Computed values

We ran r²SCAN on LiNbO3-type ZnTiO3 [R3c] (+0.8% uniaxial strain along [1-100]) and found that its static permittivity is 34.2. In experiments on unstrained ZnTiO3 (ilmenite, R-3), the static permittivity is 19 (ceramic, microwave, 10 GHz).
We ran HSE06 on stannite CoCu2GeSe4 and found that its calculated band gap is 1.05 eV.